Simulation summary

Crystal & Case & Functional & Shortest C(adsorbate)-Ru(surface) bond length [angstrom] & Shortest N(adsorbate)-Ru(surface) bond length [angstrom] & Shortest Zr(adsorbate)-O(surface) bond length [angstrom] & Shortest H(adsorbate)-Ru(surface) bond length [angstrom] & Largest adsorption-induced change in Zr-N bond length [angstrom] & Largest adsorption-induced change in C-N bond length [angstrom] \\
\hline
Zr(NEtMe)4 adsorbed on Ru(0001), with a quarter layer of O in hcp hollows (2×2) & adsorbed without dissociation, 0.57/nm² & r2SCAN+rVV10 & 2.61 & 2.23 & 2.12 & 2.04 & 0.208 & 0.041 \\